1. Zn segregated to a substitutional site at the Σ5 (310)[001] STGB in fcc Cu, 0 K tensile test normal to the GB at fixed cross section, one Zn solute per 0.20 nm² of GB, bicrystal model with 40 sites, 3.6 Å smallest width and 12 Å GB spacing, elongation relative to the clean bicrystal, tension positive: DFT-r2SCAN normal stress at 0% strain -0.6 GPa, normal stress at 3% strain 4.7 GPa, normal stress at 6% strain 8.8 GPa, normal stress at 9% strain 12.5 GPa, normal stress at 12% strain 15.4 GPa, normal stress at 15% strain 16.7 GPa
2. monoclinic HfO₂ (P2₁/c), defect pair of a tungsten atom occupying a hafnium lattice site and a strontium atom occupying a hafnium lattice site (W_Hf–Sr_Hf), charge +1, spin 1/2, about C1 symmetry, nucleus: Hf with 7 O at 1.97 to 2.56 Å, 2.08 Å from the atom with the most spin: r2SCAN on HSE06 geometries (remark: this charge is never the stable one) Voronoi spin population of the atom -0.013 electrons